Computed values

[r²SCAN] LaNiPdSnSb [P4/nmm]: ρ = 8.43 g/cc
[r2SCAN+U] tetragonal SrCaMn₂O₆ [I4̄2m]: ρ = 5.20 g/cc
[r²SCAN] monoclinic RbGd(SO₄)₂·H₂O [P2₁/c]: ρ = 3.84 g/cc
[r²SCAN] orthorhombic AgSnTeS₄ [Imma]: ρ = 4.76 g/cc
[r2SCAN+U] monoclinic MnPtAsO₆ [C2/c]: ρ = 7.53 g/cc
[r²SCAN] monoclinic PdPtF₅ [C2/c]: ρ = 5.93 g/cc
[r²SCAN] orthorhombic Ca₃La₃Sn₄ [Amm2]: ρ = 5.17 g/cc
[r2SCAN+rVV10] orthorhombic BPSe₄ [I222] (remark: elastically unstable): ρ = 3.95 g/cc
[r2SCAN+rVV10] monoclinic ordered In₀.₅Ga₀.₅Br₂ [P2/c]: ρ = 4.21 g/cc
[r²SCAN] tetragonal Sr₈GaRh₃O₁₆ [I4̄2m]: ρ = 5.81 g/cc
[r²SCAN] orthorhombic ordered GeSe₀.₇₅S₀.₂₅ [Pmn2₁]: ρ = 5.03 g/cc
[r²SCAN] B2 ZrPd [Pm-3m] (remark: elastically unstable): ρ = 8.82 g/cc
[r²SCAN] CaPt2GaSn [P4/nmm] (remark: elastically unstable): ρ = 10 g/cc
[r²SCAN] monoclinic CrAs₂F [C2]: ρ = 5.01 g/cc
[r²SCAN] Ba3IrO6 [C2/m] (remark: elastically unstable): ρ = 6.91 g/cc
[r²SCAN] tetragonal Y₂Co₃AlGe₄ [P4̄m2]: ρ = 6.84 g/cc
[r²SCAN] CuIn5 [P4/mmm]: ρ = 7.63 g/cc
[r2SCAN+U+rVV10] orthorhombic ZnNi₂O₃(O₂) [Pmmn]: ρ = 3.96 g/cc
[r²SCAN] Eu3V2O8 [C2]: ρ = 6.43 g/cc
[r²SCAN] monoclinic In₈Ga₂Bi [C2/m]: ρ = 7.40 g/cc
[r²SCAN] tetragonal Ta₂FePt₉ [P4/mmm]: ρ = 19.6 g/cc
[r²SCAN] tetragonal Ba₂RhPd₃As₄ [P4̄m2]: ρ = 7.88 g/cc
[r²SCAN] tetragonal La₂Ni₄RhSb₃ [P4̄m2]: ρ = 8.47 g/cc
[r²SCAN] tetragonal Sr₂Pt₄AuSn₃ [P4̄m2]: ρ = 11 g/cc